Formula & System & Functional & Remark & log D (base 10, D in cm²/s) at 100 °C with E$_F$ pinned at the CBM and trapping in the 0 charge state & log D (base 10, D in cm²/s) at 200 °C with E$_F$ pinned at the CBM and trapping in the 0 charge state & log D (base 10, D in cm²/s) at 300 °C with E$_F$ pinned at the CBM and trapping in the 0 charge state & log D (base 10, D in cm²/s) at 400 °C with E$_F$ pinned at the CBM and trapping in the 0 charge state \\
\hline
O-site vacancy in an amorphous InGaZnO$_4$ model cooled at 3 K/ps & number of atoms: 168, sample index: 5 & DD-PBE0 + transition-state theory with r²SCAN prefactors & a learned potential made the glass; not checked against measurements & -27.8 & -22.1 & -18.3 & -15.7 \\